| Crystal | System | Functional | Remark | Result |
|---|---|---|---|---|
| reaction Ru(Cp)* + H* → Ru* + CpH* on Al/Ru-terminated RuAl(110) | - | RPBE//rev-vdW-DF2 | this method puts whole depositions too far uphill | surface reaction energy ΔE, each adsorbate in its own cell 1.56 eV |
| Al(N(CH3)2)2(Cp)(a) → Al(N(CH3)2)(Cp)(a) + N(CH3)2(a) on aluminum-terminated Ni2Al3(10-11) | - | r2SCAN+rVV10//rev-vdW-DF2 | this method puts whole depositions too far uphill; an adsorbate's ring lies on the surface, and has nearly left its metal | surface reaction energy ΔE, each adsorbate in its own cell -0.15 eV |
| C2H5* → C2H4* + H* on Ir(100) | - | r2SCAN+rVV10//rev-vdW-DF2 | not checked against measurements | surface reaction energy ΔE, each adsorbate in its own cell -0.70 eV |
| hydrogen-passivated Si(100)-2×1 surface with one hydrogen atom on each dimer atom | etch step (*Si)2(*SiH)SiH + H(g) → (*Si)(*SiH)SiH2 + *Si• (H• breaking the Si-Si back bond; biaxially strained by -2%), 1.14 nm² surface cell | r2SCAN+rVV10 | not checked against measurements | product energy relative to the separated reactants -0.97 eV |
| the reaction cyclo[CCHCH2CHCHCHCHCH]* → cyclo[CCCH2CHCHCHCHCH]* + H* on Al/Cu-terminated θ-CuAl2(101) | - | rev-vdW-DF2 | not checked against measurements | surface reaction energy ΔE, each adsorbate in its own cell 0.13 eV |
| otherwise clean (10-10)-oriented GaN surface | reaction GaCl2* → GaCl* + Cl* (decomposition of an adsorbed fragment; the group's Cl moves to a surface N atom that is two bonds from its site, and its Ga atom bonds to a surface Ga atom that is three or more bonds from its site) at two bonded surface atoms (Ga-H and N-GaCl2), 1.32 nm² surface cell | HSE06-D3(BJ)//r2SCAN+rVV10 | not checked against measurements; the surface rearranged as it relaxed | ΔE_rxn 2.41 eV; energy of reaction to the product, lowest-energy site found -0.28 eV |
| the reaction Ni(Me-amd)* → Ni* + Me-amd* on Si-terminated NiSi2(111) precovered with 15.6 Ni per nm² | 1.15 nm² cell, Me-amd: N,N'-dimethylacetamidinate | r2SCAN+rVV10//rev-vdW-DF2 | this method puts whole depositions too far uphill | surface reaction energy ΔE, each adsorbate in its own cell 0.34 eV |
| hydroxylated α-Al2O3(0001), with 15.3 bridging OH per nm² | reaction O-H* + O-SiH2(NEt2)* → (O)2SiH2* + HNEt2 (later ligand exchange; following O-H* + SiH2(NEt2)2 → O-SiH2(NEt2)* + HNEt2; the grafted Si is bonded to one O of the surface), 1.37 nm² cell | RPBE//r2SCAN+rVV10 | not checked against measurements | ΔE_rxn (separated products, best site found) -0.49 eV |
| the reaction N2H4* + Br* → NH2NH* + HBr* on Mo(321) precovered with 6.3 Br per nm² | 1.11 nm² cell | optB88-vdW//rev-vdW-DF2 | not checked against measurements | surface reaction energy ΔE, each adsorbate in its own cell 1.19 eV |
| the reaction cyclo[CCH(O)CH2CH2CCHCH2CH2]* → cyclo[CCH(O)CH2CH2CCHCHCH2]* + H* on Rh(100) | - | rev-vdW-DF2 | not checked against measurements | surface reaction energy ΔE, each adsorbate in its own cell -0.55 eV |
| the reaction cyclo[C(O)CCH2CH2CHCCH2CH2]* → cyclo[C(O)CCHCH2CHCCH2CH2]* + H* on Pt(111) | - | r2SCAN+rVV10//rev-vdW-DF2 | not checked against measurements | surface reaction energy ΔE, each adsorbate in its own cell -0.62 eV |
| reaction Al(EtCp)(CH3)* → Al(EtCp)* + CH3* on Al-terminated NiAl(100) | - | r2SCAN+rVV10//rev-vdW-DF2 | this method puts whole depositions too far uphill; an adsorbate's ring lies on the surface, and has nearly left its metal | surface reaction energy ΔE, each adsorbate in its own cell -0.43 eV |
| hydroxylated (0001) surface of α-quartz SiO2 with 9.7 geminal Si-OH groups per nm² | etch step (*O)SiF3 + F2(g) → *OF + SiF4(g) (F2 breaking the last Si-O back bond; once the site has reacted with 1 HF), 1.44 nm² surface cell | RPBE//r2SCAN+rVV10 | not checked against measurements | ΔE (separated reactants → separated products) -1.60 eV |
| GeSe (amorphous) | reaction Ge-Se + HF → Ge-F + H-Se of one molecule with one Ge-Se bond, for one representative 2.4 Å Ge–Se bond, attacked Ge coordinated by 4 Se, leaving Se by 2 Ge, Ge–Se–Ge angle 98° | r2SCAN on r2SCAN+rVV10 geometries | the same calculation in r2SCAN+rVV10 missed its lab check on reaction energies; a learned potential made the glass | ΔEr with respect to the isolated gas molecule and the empty glass host (exothermic if < 0) 0.83 eV |
| β-Si3N4(0001) with 6.0 NH2 and 6.0 NH per nm² | etch step (*N)SiF3 + ClF3(g) → *N(ClF2) + SiF4(g) (ClF3 breaking the last Si-N back bond; once the site has reacted with 2 HF), 1.50 nm² cell | rev-vdW-DF2//r2SCAN+rVV10 | not checked against measurements | ΔE_rxn (separated reactants → separated products) -2.55 eV |
| Al2SiO5 (amorphous) | reaction Si-O + H2 → Si-H + H-O of one molecule with one Si-O bond, attack on Si with 4 O ligands, at one bond of length 1.57 Å selected for a low TS, leaving O attached to 1 Si and 1 Al at 147° relative to the bond | PBE0-D3(BJ) on r2SCAN+rVV10 geometries | the same calculation in r2SCAN+rVV10 missed its lab check on reaction energies; a learned potential made the glass; the search is unsure in glasses with a metal; the attacked bond doesn't fully break | ΔEr with respect to the isolated gas molecule and the empty glass host (exothermic if < 0) 0.79 eV |
| Si0.5Ge0.5(100)-2×1 with one Cl saturating the dangling bond of each dimer atom | etch step (*Si)GeCl3 + *Si-Cl → *Si-*Si + GeCl4(g), where the two that stay were already bonded before the step (GeCl4 leaving, with a neighbour's Cl; once the site has reacted with 2 HCl), reaction site: Ge, initial bonds to Cl: 2.15, 2.16 and 2.16 Å, to Si: 2.45 Å, bond broken: 2.45 Å, cell area: 1.22 nm² | RPBE//r2SCAN+rVV10 | not checked against measurements; includes the strain of a crowded layer; may include the relief of strain in an etched pit; one random arrangement of the alloy | reaction energy with the products still on the surface, before desorption 0.09 eV |
| decomposition of CH3Br* into CH3* and Br* over the Mo/Si-terminated (110) facet of MoSi2 in its tetragonal phase | - | r2SCAN+rVV10//rev-vdW-DF2 | not checked against measurements | surface reaction energy ΔE, each adsorbate in its own cell -1.19 eV |
| otherwise clean GaAs(001)-β2(2×4) | reaction SiH3* → SiH2* + H* (decomposition of an adsorbed fragment; the group's H moves to a surface As atom that is three or more bonds from its site, and its Si atom bonds to a surface Ga atom that is two bonds from its site) at a threefold atom at the trench's edge and the dimer atom that it bears (Ga-SiH3 and As-H), 2.55 nm² cell | HSE06-D3(BJ)//r2SCAN+rVV10 | not checked against measurements | ΔE_rxn 0.87 eV |
| Al(CH3)BrCl* → AlBrCl* + CH3* on aluminum-terminated D0₂₃-phase ZrAl3(110) | - | rev-vdW-DF2 | this method puts whole depositions too far uphill | surface reaction energy ΔE, each adsorbate in its own cell 0.30 eV |
| the reaction CH2C(CH2)NCHCH* → CH2C(CH2)N* + C2H2* on Ni/Si-terminated NiSi(010) (axes b < a < c) | - | r2SCAN+rVV10//rev-vdW-DF2 | not checked against measurements | surface reaction energy ΔE, each adsorbate in its own cell -0.22 eV |
| SiHN(CH3)2* dissociation to SiN(CH3)2* + H* on the CoSi2(110) surface exposing both Co and Si | - | optB88-vdW//rev-vdW-DF2 | not checked against measurements | surface reaction energy ΔE, each adsorbate in its own cell -0.20 eV |
| CH3CH2I* dissociation to C2H5* + I* on CO/Ru(0001) with 9.8 CO species/nm² | surface cell area 1.02 nm² | r2SCAN+rVV10//rev-vdW-DF2 | not checked against measurements | surface reaction energy ΔE, each adsorbate in its own cell -0.90 eV |
| dissociation of adsorbed SiH2Br2 into SiHBr2* and H* on Si-terminated Mo5Si3(110) | - | r2SCAN+rVV10//rev-vdW-DF2 | not checked against measurements | surface reaction energy ΔE, each adsorbate in its own cell -0.80 eV |
| reaction CuCl* + Al* → AlCl* + Cu* on Al/Cu-terminated η2-CuAl(001) (axes b < c < a) | - | optB88-vdW//rev-vdW-DF2 | this method puts whole depositions too far uphill | surface reaction energy ΔE, each adsorbate in its own cell 0.30 eV |
| Si4O5N2 (amorphous) | reaction Si-N + HBr → Si-Br + H-N of one molecule with one Si-N bond, single representative site, d(Si–N) = 1.73 Å, attacked Si coordination: 3 O + 1 N, leaving N coordination: 3 Si, ∠Si–N–Si = 111° and 117° to the breaking bond | rev-vdW-DF2 on r2SCAN+rVV10 geometries | the same calculation in r2SCAN+rVV10 missed its lab check on reaction energies; a learned potential made the glass; the attacked bond doesn't fully break | ΔEr with respect to the isolated gas molecule and the empty glass host (exothermic if < 0) 1.87 eV |
| reaction H2* → 2 H* on Si-terminated PtSi(011) (axes b < a < c) precovered with 6.3 Cl per nm² | surface cell area 1.58 nm² | optB88-vdW//rev-vdW-DF2 | not checked against measurements; the surface itself rearranges | surface reaction energy ΔE, each adsorbate in its own cell 0.04 eV |
| In2O3 (amorphous) | reaction In-O + HCl → In-Cl + H-O of one molecule with one In-O bond, one 2.21 Å bond, chosen for its low-lying saddle point, between the attacked In (bonded to 5 O) and the leaving O (bonded to 4 In, at 91°, 97° and 155° to the bond) | PBE0-D3(BJ) on r2SCAN+rVV10 geometries | the same calculation in r2SCAN+rVV10 missed its lab check on reaction energies; a learned potential made the glass; other bonds change too; the search is unsure in glasses with a metal; the molecule falls apart with no barrier; includes a lasting rearrangement of the glass | ΔEr with respect to the isolated gas molecule and the empty glass host (exothermic if < 0) -0.36 eV |
| the reaction SiI3OCH(CH3)2* → SiI2OCH(CH3)2* + I* on Si/Ti-terminated C54-TiSi2(131) (axes a < b < c) | - | r2SCAN+rVV10//rev-vdW-DF2 | not checked against measurements; an adsorbate has partly split | surface reaction energy ΔE, each adsorbate in its own cell -1.32 eV |
| reaction Hf(cyclo[C(CH2)CHCHCHCH])(CH3O)(MeCp)(CH3)* → Hf(CH3O)(MeCp)(CH3)* + cyclo[C(CH2)CHCHCHCH]* on Hf/N-terminated HfN(100) | - | r2SCAN+rVV10//rev-vdW-DF2 | this method puts whole depositions too far uphill; an adsorbate's ring lies on the surface, and has nearly left its metal | surface reaction energy ΔE, each adsorbate in its own cell -0.09 eV |
| SiI2OCH3(ads) → SiIOCH3(ads) + I(ads) on HfSi(210) (Si termination, b < c < a setting) | - | RPBE//rev-vdW-DF2 | not checked against measurements | surface reaction energy ΔE, each adsorbate in its own cell -0.18 eV |
| GeSe2 (amorphous) | reaction Ge-Se + HCl → Ge-Cl + H-Se of one molecule with one Ge-Se bond, local geometry of one site selected for a low transition state: Ge–Se 2.44 Å, Ge–Se–Ge 94°, 2 Se nearest neighbours at the attacked Ge, 2 Ge at the leaving Se | r2SCAN on r2SCAN+rVV10 geometries | the same calculation in r2SCAN+rVV10 missed its lab check on reaction energies; a learned potential made the glass; the attacked bond doesn't fully break | ΔEr with respect to the isolated gas molecule and the empty glass host (exothermic if < 0) 0.15 eV |